Calculations on BaSi<sub>2</sub>O<sub>5</sub> (Pnma) with B3LYP yield a calculated energy gap of 6.77 eV.